vdW-DF2 gives a 2D form of ordered WSe0.5Te1.5 (P21/m) (N = 2 layers) an electron affinity χ of 4.0 eV.

r²SCAN gives Ta-site Zn in α-Ta2C (site fraction 1/18) an energy of substitution of 3.1 eV.

HSE06 predicts that CdGaNO (Pca21) has a ΔEf of -0.8 eV atom⁻¹.

HSE06 predicts that Ga-site Cd (site 1 of 4) in Ga4AlP3As2 (R3m) (site fraction 1/16) (remark: doubtful) has a total spin magnetic moment of the cell of 0.000 μB and a maximum local spin moment of 0.000 μB.

PBEsol predicts that the (100) face of Rh8Pt (I4/mmm) (8.1 Å thick film) has a surface formation energy of 2.8 J/m2.

HSE06 predicts that NbMoSn4 (I4/mcm) has a K0 of 121 GPa.

HSE06 predicts that the (11-20) face of BaThSb2 (R-3m) (4.6 Å thick film) has an electron affinity χ of 2.7 eV.

SevenNet-l3i5 (machine-learned potential) predicts that ZrCo2P2 (P-3m1) has a ΔEf of -1.0 eV atom⁻¹.

HSEsol gives the (010) face of ordered Cs0.4Li0.6At (C2/m) (7.2 Å thick film) a calculated band-gap energy of 3.6 eV.

PBEsol gives RbLuO2 (P63/mmc) (remark: without LO-TO splitting) a highest-frequency Γ mode without LO–TO splitting of 489 1/cm.

OFR2 predicts that Zn3NiO4 (Cmmm) (remark: not the ground state) has an atomic volume of 10 Å3/atom.

r2SCAN+D3(BJ) gives ZrTaCSn (P-3m1) an atomic volume of 17 Å3/atom.

HSE06 gives Ti-site Sr in LiNbO3-type MgTiO3 (site fraction 1/8) (remark: doubtful: it includes the strain energy of another functional's geometry) an energy of substitution of 7.9 eV.

r²SCAN gives the (100) face of ScFe4As2 (P42/mnm) (10.4 Å thick film) (remark: doubtful: it includes the strain energy of another functional's geometry) a surface formation energy of 1.4 J/m2.

HSE06 gives a neutral N vacancy (site 5 of 8) in Y3Sc5N8 (Cm) (32-atom cell) a calculated widest band gap in the vicinity of the Fermi level of 0.705 eV and a calculated HOMO-LUMO gap of 0.000 eV.

PBEsol predicts that the (101) face of VSn2 (I4/mcm) (8.3 Å thick film) has a work function of 4.4 eV.